Calculated properties

Compound & Case & Method & Remark & log₁₀ of the Arrhenius prefactor for the surface reaction starting from the adsorbed state, in s⁻¹, at 250 °C & log10[k(250 °C)/s⁻¹] for the adsorbed precursor state reacting \\
\hline
amorphous SiO2 with 4.1 OH per nm² & reaction O-H* + Ru(EtCp)2 → O-Ru(EtCp)* + EtCpH (Ru(EtCp)2 = bis(ethylcyclopentadienyl)ruthenium) at a full inhibitor layer of hexamethyldisilazane (bound by SiMe3(NHSiMe3) + H* → SiC3H9* + SiC3H11N; 2.8 per nm²), 1.45 nm² cell, gas at 10 Pa & transition-state theory on r2SCAN+rVV10 & not checked against measurements; from a constrained structure, not a true saddle; one patch of a glass that a learned potential made; the slab has a lower form; with estimated vibrations & 11.1 & -42.2 \\
bare W(110) & reaction [C2H6N]* + HfCp(OMe)3 → OMe* + [C2H6N]Hf(C5H5)(OMe)2 (HfCp(OMe)3 = (cyclopentadienyl)trimethoxohafnium) at a full inhibitor layer of bis(dimethylamino)dimethylsilane (bound by SiMe2(NMe2)2 → SiC4H12N* + C2H6N*; 1.3 per nm²), 1.48 nm² cell, gas at 10 Pa & transition-state theory on r2SCAN+rVV10 & not checked against measurements; a structure isn't fully relaxed; from a constrained structure, not a true saddle; with estimated vibrations & 7.1 & -7.4 \\
bare Ru(0001) & reaction HfCp(NMe2)3 → Hf(C5H5)(NMe2)2* + NMe2* (HfCp(NMe2)3 = (cyclopentadienyl)tris(dimethylamido)hafnium) at a full inhibitor layer of 1,2,4-triazole (bound by triazole → C2H3N3*; 3.8 per nm²), 1.57 nm² cell, gas at 10 Pa & transition-state theory on r2SCAN+rVV10 & not checked against measurements; a structure isn't fully relaxed; from a constrained structure, not a true saddle; the inhibitors move aside, over an unknown barrier; with estimated vibrations & 8.4 & -16.7 \\
amorphous HfO$_{2}$ with 6.7×10¹⁴ OH/cm² & reaction [C4H10N]* + Hf(NMe2)4 → NMe2* + [C4H10N]Hf(NMe2)3 (Hf(NMe2)4 = tetrakis(dimethylamido)hafnium) at a full inhibitor layer of butylamine (bound by BuNH2 + OH* → C4H10N* + H2O; 4.2 per nm²), less one molecule per cell,, at a gas pressure of 10 Pa, in a 1.19 nm² simulation cell & transition-state theory on r2SCAN+rVV10 & not checked against measurements; from a constrained structure, not a true saddle; one patch of a glass that a learned potential made; the constraint may raise the top; the products lie above the transition state; with estimated vibrations & 7.5 & -1.5 \\
bare copper(111) & reaction Hf(NEtMe)4 → Hf(NEtMe)3* + NEtMe* (Hf(NEtMe)4 = tetrakis(ethylmethylamido)hafnium) at a full inhibitor layer of butylphosphonic acid (bound by BuPO3H2 → PC4H10O3* + ½ H2; 5.4 per nm²), at a gas pressure of 10 Pa, in a 1.48 nm² simulation cell & transition-state theory on r2SCAN+rVV10 & not checked against measurements; a surface atom is drawn up, over an unknown barrier; from a constrained structure, not a true saddle; its electronic state is in doubt; with estimated vibrations & 10.9 & -27.2 \\